DFT results

Compound  Space group  Method  Result
CuAs  P63/mmc, hexagonal  DFT-r2SCAN  bulk resistivity times mean free path along the axis where the product is largest 8.49 ×10⁻¹⁶ Ω m²
Zr2CBi  P63/mmc, hexagonal  DFT-r2SCAN  bulk resistivity times mean free path along the axis where the product is largest 34.7 ×10⁻¹⁶ Ω m²
BaHf4Se8  R-3m  r2SCAN+rVV10  bulk resistivity times mean free path along the axis where the product is largest 412 ×10⁻¹⁶ Ω m²
Ba2CoRuO6  I4/mmm  r2SCAN+U  bulk resistivity times mean free path along the axis where the product is largest 66.7 ×10⁻¹⁶ Ω m²
Sc2Mn3Ge  Ama2, orthorhombic  DFT-r2SCAN  bulk resistivity times mean free path along the axis where the product is largest 201 ×10⁻¹⁶ Ω m²
Ti3IrCu2  Cmmm  DFT-r2SCAN  bulk resistivity times mean free path along the axis where the product is largest 48.6 ×10⁻¹⁶ Ω m²
CaCo2AsP  I4mm, tetragonal  DFT-r2SCAN  bulk resistivity times mean free path along the axis where the product is largest 14.9 ×10⁻¹⁶ Ω m²; transport spin polarisation 33 %
BaIrInGe  P4/nmm  DFT-r2SCAN  bulk resistivity times mean free path along the axis where the product is largest 193 ×10⁻¹⁶ Ω m²
BaMgPdAu  R3m, rhombohedral  DFT-r2SCAN  bulk resistivity times mean free path along the axis where the product is largest 41.8 ×10⁻¹⁶ Ω m²
La2RhPt  Amm2  DFT-r2SCAN  bulk resistivity times mean free path along the axis where the product is largest 20.3 ×10⁻¹⁶ Ω m²
CaCu4Ge2  R-3m, rhombohedral  DFT-r2SCAN  bulk resistivity times mean free path along the axis where the product is largest 58.6 ×10⁻¹⁶ Ω m²
La6CoRhPt2  R3, rhombohedral  DFT-r2SCAN  bulk resistivity times mean free path along the axis where the product is largest 29.9 ×10⁻¹⁶ Ω m²
ScZr2AgN  P4/mmm  DFT-r2SCAN  bulk resistivity times mean free path along the axis where the product is largest 25.6 ×10⁻¹⁶ Ω m²
La3Pd3Zn8  Immm  DFT-r2SCAN  bulk resistivity times mean free path along the axis where the product is largest 22.7 ×10⁻¹⁶ Ω m²
ReRh2Pt2  I4/mmm, tetragonal  DFT-r2SCAN  bulk resistivity times mean free path along the axis where the product is largest 15.7 ×10⁻¹⁶ Ω m²
LaPd2Sb  R-3m, rhombohedral  DFT-r2SCAN  bulk resistivity times mean free path along the axis where the product is largest 29.8 ×10⁻¹⁶ Ω m²
ThCoC2  Amm2, orthorhombic  DFT-r2SCAN  bulk resistivity times mean free path along the axis where the product is largest 24.9 ×10⁻¹⁶ Ω m²
La3Ga4Si4  C2/m, monoclinic  DFT-r2SCAN  bulk resistivity times mean free path along the axis where the product is largest 42.0 ×10⁻¹⁶ Ω m²
Rh4B3  R-3m, rhombohedral  DFT-r2SCAN  bulk resistivity times mean free path along the axis where the product is largest 13.7 ×10⁻¹⁶ Ω m²
V3S5  P-1, triclinic  DFT-r2SCAN  bulk resistivity times mean free path along the axis where the product is largest 152 ×10⁻¹⁶ Ω m²; transport spin polarisation 100 %
La2Ir4SnSi3  P-4m2  DFT-r2SCAN  bulk resistivity times mean free path along the axis where the product is largest 40.8 ×10⁻¹⁶ Ω m²
PdRh2Se4  C2/m, monoclinic  DFT-r2SCAN  bulk resistivity times mean free path along the axis where the product is largest 27.7 ×10⁻¹⁶ Ω m²
Ni8In2P  P4/mmm  DFT-r2SCAN  bulk resistivity times mean free path along the axis where the product is largest 26.0 ×10⁻¹⁶ Ω m²; transport spin polarisation 19 %
RhPt2Zn3  P4/mmm, tetragonal  DFT-r2SCAN  bulk resistivity times mean free path along the axis where the product is largest 21.5 ×10⁻¹⁶ Ω m²